Computed values

Task: estimate the r2SCAN+U result for Ta3MoP6O24 in R3.
Answer: field gradient Vzz (Mo) 0.46 ×10²¹ V/m², field gradient's asymmetry (Mo) 0.00, quadrupole coupling size (Mo) 0.244 MHz and highest NQR line (Mo) 0.073 MHz

Q: What does r2SCAN meta-GGA give for Zr3Eu5S12 in P-62m?
A: The magnetisation is 0.83 T and the spin polarisation at Fermi level is 100 %.

Q: What does r2SCAN meta-GGA give for Ir2YGeSi in P4/nmm?
A: The plasma frequency is 4.02 eV, the rms Fermi velocity is 5.21 ×10⁵ m/s, the resistivity times mean free path is 16.7 ×10⁻¹⁶ Ω m², the lowest plasma frequency is 2.01 eV, the highest plasma frequency is 4.71 eV and the resistivity times mean free path along best axis is 12.4 ×10⁻¹⁶ Ω m².

Q: What does r2SCAN meta-GGA give for RhTaGe in Pnma?
A: The nearest neighbours (Rh–Ge) is 2.44 Å and the nearest neighbours (Ta–Ge) is 2.69 Å.